DFT results

r²SCAN+rVV10 predicts that hexagonal TaBaTe3 in P6_3/mmc, no. 194 has a magnetization M of 0.0 μ_B/atom.
DFT-r2SCAN predicts that orthorhombic SnCaBa in Pnma, no. 62 has a magnetization M of 0.0 μ_B/atom.
DFT-r2SCAN predicts that cubic ThSe in Pm-3m, no. 221 has a magnetization M of 0.0 μ_B/atom.
rev-vdW-DF2 predicts that rhombohedral In2Bi2P2Se3 in R3m, no. 160 has a magnetization M of 0.0 μ_B/atom.
DFT-r2SCAN gives hexagonal MoTi3Zr3Sb2 in P-62m, no. 189 (remark: the magnetic order is undecided) a magnetization M of 0.0 μ_B/atom.
DFT-r2SCAN gives tetragonal AlLa2CaN in P4/mmm, no. 123 a magnetization M of 0.0 μ_B/atom.
r²SCAN+D4 predicts that monoclinic BiTeI in C2/m, no. 12 has a magnetization M of 0.0 μ_B/atom.
r²SCAN+rVV10 gives Ca2ThAs2Br2 in R-3m a magnetization M of 0.0 μ_B/atom.
DFT-r2SCAN predicts that ScRh3H2 in R3m has a magnetization M of 0.0 μ_B/atom.
DFT-r2SCAN predicts that rhombohedral Hf3Ba5Sb2O15 in R3m, no. 160 has a magnetization M of 0.0 μ_B/atom.
HSE06+D3 predicts that cubic CdSe in Fm-3m, no. 225 has a magnetization M of 0.0 μ_B/atom.
DFT-PBEsol predicts that tetragonal Ga4CuLaGe2 in P4/mmm, no. 123 has a magnetization M of 0.0 μ_B/atom.
DFT-r2SCAN predicts that hexagonal U3ThB8 in P6/mmm, no. 191 (remark: the magnetic order is undecided) has a magnetization M of 0.0 μ_B/atom.
DFT-r2SCAN predicts that tetragonal Ag4Ca4Li4K7 in I4/mmm, no. 139 has a magnetization M of 0.0 μ_B/atom.
DFT-r2SCAN predicts that triclinic Nd2W2O13Te2 in P-1, no. 2 (remark: 4f moments left out) has a magnetization M of 0.0 μ_B/atom.
r²SCAN+rVV10 predicts that TlInAs2 in P-4m2 has a magnetization M of 0.0 μ_B/atom.
DFT-r2SCAN predicts that L12 Pd3Lu has a magnetization M of 0.0 μ_B/atom.
DFT-r2SCAN predicts that tetragonal ordered Rb0.5K0.5ClF in I4mm, no. 107 has a magnetization M of 0.0 μ_B/atom.
DFT-r2SCAN gives Zn2H4C(CO3)2 in Cm a magnetization M of 0.0 μ_B/atom.
r²SCAN+rVV10 predicts that Li6GeSi in P21/m has a magnetization M of 0.0 μ_B/atom.
DFT-PBEsol gives tetragonal Zn2BaSi2 in I4/mmm, no. 139 a magnetization M of 0.0 μ_B/atom.
r²SCAN+rVV10 gives cubic RhAgRb2I6 in Fm-3m, no. 225 a magnetization M of 0.0 μ_B/atom.
DFT-HSE06 predicts that rhombohedral GaZn2SbO6 in R3, no. 146 has a magnetization M of 0.0 μ_B/atom.
r²SCAN+rVV10 gives KVF6 in R-3 a magnetization M of 0.0 μ_B/atom.
r²SCAN+rVV10 gives hexagonal Pt6Sr5K in P-6m2, no. 187 a magnetization M of 0.0 μ_B/atom.
DFT-PBEsol gives A15 HgZr3 a magnetization M of 0.0 μ_B/atom.
DFT-r2SCAN predicts that cubic RuSc2Li in Fm-3m, no. 225 has a magnetization M of 0.0 μ_B/atom.
r²SCAN+rVV10 gives CsAs in P212121 a magnetization M of 0.0 μ_B/atom.
DFT-r2SCAN gives LiSn in P4/mmm a magnetization M of 0.0 μ_B/atom.
rev-vdW-DF2 gives MgGa2Te4 in I-4 a magnetization M of 0.0 μ_B/atom.
DFT-PBE gives cubic Hg2YSr in Fm-3m, no. 225 a magnetization M of 0.0 μ_B/atom.
DFT-r2SCAN gives cubic Nb6Zr2C7 in P4_332, no. 212 a magnetization M of 0.0 μ_B/atom.